First-principles data

hexagonal BN, under 3 GPa; r²SCAN+rVV10 (remark: doubtful); m$_{h}$* (harmonic average over directions) 0.922 mₑ
Ti$_{4}$LaCa$_{2}$NaO$_{12}$ in P$\bar{4}$2m; r²SCAN; m$_{h}$* (harmonic average over directions) 1.770 mₑ
zinc-blende ZnS in F$\bar{4}$3m, ε_[001] = -0.8%, uniaxial; PBE; m$_{h}$* (harmonic average over directions) 0.365 mₑ; strain energy 0.249 meV per atom; σ$_{uniaxial}$ (tensile > 0) -0.444 GPa; vs measured: unstrained ZnS (zincblende, F-43m): hole mass 0.59 m_e (300 K)
ZrPbTe$_{3}$ in P4mm; SCAN (remark: doubtful); m$_{h}$* (harmonic average over directions) 0.324 mₑ
Al$_{5}$ScN$_{6}$ in C2/m, ε_[010] = -2%, uniaxial; mBJ; m$_{h}$* (harmonic average over directions) 0.619 mₑ
Zn$_{2}$SSe in P3m1, (0001)-plane biaxial strain: -4.5%; PBE; m$_{h}$* (harmonic average over directions) 0.370 mₑ
3R-GaSe; r²SCAN; m$_{h}$* (harmonic average over directions) 0.317 mₑ; vs measured: GaSe (phase not stated): hole mass 0.5 m_e (density-of-states, approximate value, p-type, Hall constant)
α-quartz SiO$_{2}$, (0001)-plane biaxial strain: -0.5%; PBEsol (remark: doubtful); m$_{h}$* (harmonic average over directions) 3.276 mₑ
ZnSr$_{2}$N$_{2}$ in I4/mmm, (100)-plane biaxial strain: +2%; PBEsol (remark: doubtful); m$_{h}$* (harmonic average over directions) 0.737 mₑ
AlGa$_{2}$ScN$_{4}$ in P$\bar{4}$2m, (001)-plane biaxial strain: +1%, cell clamped out of plane; PBEsol; m$_{h}$* (harmonic average over directions) 1.681 mₑ; strain energy 2.652 meV per atom; mean in-plane normal stress in the tension-positive convention 3.719 GPa
SnGe4Te5 in Cm, +2.4% biaxial strain in the (001) plane, other dimensions held; PBE (remark: doubtful); m$_{h}$* (harmonic average over directions) 0.151 mₑ
alpha-quartz-type GaAsO4 in P3121, -2.4% uniaxial strain along [11-20], other dimensions held; PBEsol (remark: doubtful); m$_{h}$* (harmonic average over directions) 5.491 mₑ
MoWTeSe$_{3}$ in P1, ε_[001] = +1%, uniaxial; optB88-vdW; m$_{h}$* (harmonic average over directions) 1.029 mₑ
InSc$_{4}$LaN$_{6}$ in C2/m; PBEsol; m$_{h}$* (harmonic average over directions) 0.496 mₑ
Ba$_{6}$SiGeO$_{10}$ in I$\bar{4}$2m; r²SCAN (remark: doubtful); m$_{h}$* (harmonic average over directions) 1.225 mₑ
LiBiO3 in R-3; PBEsol; m$_{h}$* (harmonic average over directions) 2.826 mₑ; arithmetic mean of the Voigt and Reuss shear moduli 19.19 GPa; aggregate Young's modulus Y (VRH) 52.35 GPa; C11 166.2 GPa; C12 79.33 GPa
Zn$_{3}$Cd$_{3}$Mg$_{2}$O$_{8}$ in P3m1; PBEsol (remark: doubtful: the gap is so narrow that the bands may be inverted); m$_{h}$* (harmonic average over directions) 0.567 mₑ
MoW$_{3}$S$_{7}$Se in P3m1, ε_[1$\bar{1}$00] = -1%, uniaxial; GFN1-xTB (tight binding); m$_{h}$* (harmonic average over directions) 0.778 mₑ; strain energy 1.003 meV per atom; σ$_{uniaxial}$ (tensile > 0) -1.866 GPa
Ta3VO10 in Amm2, -1.6% biaxial strain in the (001) plane; PBEsol; m$_{h}$* (harmonic average over directions) 2.151 mₑ; strain energy 4.485 meV per atom; mean in-plane normal stress in the tension-positive convention -2.778 GPa
Mo$_{2}$SSe$_{3}$, ultrathin sheet, in-plane strain: +0.8%, biaxial; GLLB-SC (remark: doubtful); m$_{h}$* (harmonic average over directions) 0.580 mₑ
AlS in P63mc, on the lattice of GaS; PBEsol+D3(BJ); m$_{h}$* (harmonic average over directions) 0.529 mₑ
SbNbC$_{2}$, ultrathin sheet, uniaxial strain of +2.4% in the sheet plane, transverse to the shortest primitive vector, no Poisson relaxation; LDA; m$_{h}$* (harmonic average over directions) 0.690 mₑ
Hf3ZrS4Se4 in P3m1, +2.4% biaxial strain in the (0001) plane; r²SCAN; m$_{h}$* (harmonic average over directions) 0.615 mₑ
TlAgSe in Pnma; PBEsol; m$_{h}$* (harmonic average over directions) 0.613 mₑ; arithmetic mean of the Voigt and Reuss shear moduli 14.28 GPa; aggregate Young's modulus Y (VRH) 39.36 GPa; VRH Poisson's ratio 0.378; polycrystalline longitudinal sound velocity 2.802 km/s